First-principles data

[PBE] Tl(11-20) slab (P63/mmc), 5.2 Å film: workfunction = 3.71 eV [expt.: Tl (P63/mmc): work function 3.7 eV (average over several experimental determinations)]
[PBEsol] alpha-Sr2VO4 (I4/mmm), (001) surface, 19.2 Å film: near-Fermi-level density of states (DOS, window half-width ≈ 0.2 eV) = 0.361 states/eV per atom, spin polarization near the Fermi level = 83.73 %, largest local spin magnetic moment μ_spin = 0.769 Bohr magnetons